Simulation summary

compound; space group; system; method; calculated Eg (direct) [eV]
CdPbS₂; No. 156; at 4 GPa; PBE0@PBE; 3.098